Computed values

Compound & Symmetry & Case & Theory & Remark & Result \\
\hline
D022 VNi$_{3}$ & - & (101) surface plane, no spin & DFT-PBE & - & surface energy 2.8 J/m2 \\
K$_{3}$AlH$_{6}$ & P2$_{1}$/c & - & DFT-r2SCAN & - & density 1.65 g/cm³; cohesive energy 2.32 eV/atom \\
Sr$_{2}$Ca(BO$_{3}$)$_{2}$ & C2/m & - & DFT-r2SCAN & - & net moment 0.0 μB/atom \\
LaGaSi & I4$_{1}$md & (110) surface plane & DFT-r2SCAN & - & work function 3.5 eV \\
Zr$_{3}$Nb$_{2}$Si$_{3}$ & P6$_{3}$/mcm & He at an interstitial site (He$_\text{i}$) & DFT-r2SCAN & - & binding energy of one added He atom -2.24 eV; volume that one added He atom takes up 4.5 Å³; change of the cell's net moment with one He atom added 0.00 μB \\
H$_{3}$CO-Si-Si-Br surface dimer (ε = +1%) & - & - & Quantum ESPRESSO (PBE, equivalent core) & - & Si 2p shift of the left atom 0.77 eV; Si 2p shift of the right atom 0.50 eV \\
Ga$_{9}$Al$_{7}$O$_{24}$ & Pm & - & DFT-r2SCAN & - & energy of formation -2.6 eV/atom \\
Gd$_{2}$Cu$_{3}$Sn$_{6}$ & I4mm & - & DFT-r2SCAN & - & density 8.13 g/cm³; energy above competing phases 20 meV/atom; cohesive energy 3.91 eV/atom; states at Fermi level 0.31 per eV per atom \\
Ni$_{4}$SnGe$_{3}$ & Pmn2$_{1}$ & - & DFT-r2SCAN & - & net moment 0.0 μB/atom \\
SrCeN$_{2}$ & R$\bar{3}$m & - & DFT-r2SCAN & - & calculated band gap 1.4 eV \\
RbNa2BaH5 & C2 & - & DFT-HSE06 & - & calculated band gap 4.2 eV \\
LiTmS2 & P4/mmm & - & DFT-r2SCAN & 4f levels left out & calculated least direct gap 0.77 eV \\
Pb in Ag at 375 °C & - & - & PBEsol barriers and modes in the five-frequency model & - & log10 of the solute's D in cm²/s -13.88 \\
RbPbBiF$_{6}$ & Imm2 & - & DFT-r2SCAN & - & net moment 0.0 μB/atom \\
ZnTe:P (20% CdTe, [P] = 10^17 cm⁻³, growth temperature 800 °C, anion share 0.65) & - & - & VASP (PBEsol with hybrid band edges) & - & log10 of the holes per cm³ 17.07; acceptor level 0.0457 eV; log10 of the compensating charge per cm³ 12.95; supersaturation -0.536 eV \\
Ti2Be2C3 & R-3m & - & DFT-r2SCAN & - & net moment 0.0 μB/atom \\